DFT results

Mn2P2Ra [I4/mmm] / r2SCAN / ρ: 5.94 g/cc / energy relative to competing phases: -243 meV per atom / cohesive energy (E_coh): 3.94 eV per atom
FeGe2Zr2 [C2/m] / r2SCAN / ρ: 7.37 g/cc / energy relative to competing phases: 37 meV per atom / cohesive energy (E_coh): 5.44 eV per atom / density of states at the Fermi level: 0.41 per eV per atom
LiMo2O8Sm [I-4] / HSE06 / ρ: 5.19 g/cc
CuMg3Sc4 [P4/mmm] / r2SCAN / ρ: 3.00 g/cc / energy relative to competing phases: 19 meV per atom / cohesive energy (E_coh): 3.22 eV per atom / density of states at the Fermi level: 0.77 per eV per atom
CdNPr3 [Pm-3m] / r2SCAN / ρ: 6.95 g/cc / energy relative to competing phases: -28 meV per atom / density of states at the Fermi level: 0.67 per eV per atom
GeO8Ti3 [Cmmm] / r2SCAN / ρ: 4.70 g/cc / energy relative to competing phases: 32 meV per atom / cohesive energy (E_coh): 6.31 eV per atom
HfS3 [P21/m] / rev-vdW-DF2 / ρ: 5.60 g/cc / energy relative to competing phases: -56 meV per atom [measured: density 5.7 g/cm³]
Mg2O8Pt3 [R-3m] / r2SCAN / ρ: 8.29 g/cc / energy relative to competing phases: 27 meV per atom / cohesive energy (E_coh): 4.67 eV per atom
KPb4S5 [C2/m] / r²SCAN+rVV10 / ρ: 6.54 g/cc / energy relative to competing phases: 26 meV per atom / cohesive energy (E_coh): 3.61 eV per atom / density of states at the Fermi level: 0.47 per eV per atom
Hf(CN2)2 [Pbcn] / r2SCAN / ρ: 3.80 g/cc / energy relative to competing phases: 25 meV per atom / cohesive energy (E_coh): 6.45 eV per atom
Ba8AgGa2 [C2/m] / r²SCAN+rVV10 / ρ: 4.73 g/cc / energy relative to competing phases: 7 meV per atom / cohesive energy (E_coh): 2.68 eV per atom / density of states at the Fermi level: 0.57 per eV per atom
GeLa5Te4 [I4/m] / r²SCAN+rVV10 / ρ: 6.37 g/cc / energy relative to competing phases: 7 meV per atom / cohesive energy (E_coh): 5.24 eV per atom / density of states at the Fermi level: 0.53 per eV per atom
MgTeO4 [Pbcn] / r2SCAN / ρ: 5.28 g/cc / energy relative to competing phases: 35 meV per atom / cohesive energy (E_coh): 4.30 eV per atom
Nd4O4Se3 [Amm2] / HSE06+D3 / ρ: 6.89 g/cc / energy relative to competing phases: -19 meV per atom [measured: density 6.76 g/cm³ (directly measured density)]
Ba4Mg [I4/mmm] / PBEsol / ρ: 3.74 g/cc / energy relative to competing phases: 23 meV per atom / density of states at the Fermi level: 1.88 per eV per atom
NbI2Cl2 [Immm] / r²SCAN+rVV10 / ρ: 4.60 g/cc / energy relative to competing phases: -18 meV per atom / cohesive energy (E_coh): 3.55 eV per atom